crystal	symmetry	case	theory	remark	formation energy [eV]
rhombohedral Y3In3ZrTe8	R-3m	Te(Y)[0] defect, 30 atoms per supercell, pure elements as reference	HSE06	doubtful: it includes the strain energy of another functional's geometry	5.1